First-principles data

- platinum zinc antimonide (Pt9ZnSb2) (P4/mmm, No. 123): DFT (r2SCAN) ratio of absorption cross-section to particle volume for a small sphere suspended in water at wavelengths of 400 to 700 nm 8.1 μm²/μm³, ratio of absorption cross-section to particle volume for a small sphere suspended in water at wavelengths of 700 to 1350 nm 2.2 μm²/μm³
- TaMoIrPt (Pmmm): DFT (r2SCAN) ratio of absorption cross-section to particle volume for a small sphere suspended in water at wavelengths of 400 to 700 nm 8.6 μm²/μm³, ratio of absorption cross-section to particle volume for a small sphere suspended in water at wavelengths of 700 to 1350 nm 4.6 μm²/μm³
- actinium silver osmium oxide (Ac2AgOsO8) (P-1, No. 2): DFT (r2SCAN) ratio of absorption cross-section to particle volume for a small sphere suspended in water at wavelengths of 400 to 700 nm 17 μm²/μm³, ratio of absorption cross-section to particle volume for a small sphere suspended in water at wavelengths of 700 to 1350 nm 4.2 μm²/μm³
- Tb2MnGa6 intermetallic (Fm-3m, No. 225): DFT (r2SCAN) ratio of absorption cross-section to particle volume for a small sphere suspended in water at wavelengths of 400 to 700 nm 11 μm²/μm³, ratio of absorption cross-section to particle volume for a small sphere suspended in water at wavelengths of 700 to 1350 nm 5.2 μm²/μm³
- Ca2MgCu4 intermetallic (I4/mcm, No. 140): DFT (r2SCAN) ratio of absorption cross-section to particle volume for a small sphere suspended in water at wavelengths of 400 to 700 nm 30 μm²/μm³, ratio of absorption cross-section to particle volume for a small sphere suspended in water at wavelengths of 700 to 1350 nm 5.4 μm²/μm³
- lanthanum thorium nitride (LaThN2) (R-3m, No. 166): DFT (r2SCAN) ratio of absorption cross-section to particle volume for a small sphere suspended in water at wavelengths of 400 to 700 nm 9.7 μm²/μm³, ratio of absorption cross-section to particle volume for a small sphere suspended in water at wavelengths of 700 to 1350 nm 34 μm²/μm³
- HfTaMo6 intermetallic (Amm2, No. 38): DFT (r2SCAN) ratio of absorption cross-section to particle volume for a small sphere suspended in water at wavelengths of 400 to 700 nm 11 μm²/μm³, ratio of absorption cross-section to particle volume for a small sphere suspended in water at wavelengths of 700 to 1350 nm 3.7 μm²/μm³
- platinum lead silicide (Pt5PbSi) (P4/mmm, No. 123): DFT (r2SCAN) ratio of absorption cross-section to particle volume for a small sphere suspended in water at wavelengths of 400 to 700 nm 11 μm²/μm³, ratio of absorption cross-section to particle volume for a small sphere suspended in water at wavelengths of 700 to 1350 nm 2.4 μm²/μm³